| formula | system | method | remark | (+3/+2) charge transition level above the VBM of In0.5Ga0.5As [eV] | (0/-1) charge transition level above the VBM of In0.5Ga0.5As [eV] |
|---|---|---|---|---|---|
| near-interface Ga vacancy, Al2O3 on As-terminated (001) In0.5Ga0.5As | 2.4 Å into In0.5Ga0.5As from interface 2, lower As-terminated (001) In0.5Ga0.5As against Al2O3, site bonded to 4 As | TASK | one site in one model; a metastable level in HSE06; the defect moves or rebonds away from this site; not converged with the cell's size; the same calculation in HSE06 missed its lab check | 0.49 | 0.48 |